Simulation summary

Formula; Symmetry; System; Method; E_vac − E_VBM [eV]
Ge3As2P; C2/m; ultrathin sheet, 1 layer; vdW-DF2; 5.73